Computed values

rSCAN predicts that Cu2ZnGeTe2Se2 (P1, no. 1) (remark: doubtful: it includes the strain energy of another functional's geometry) has a formation energy of -0.3 eV per atom.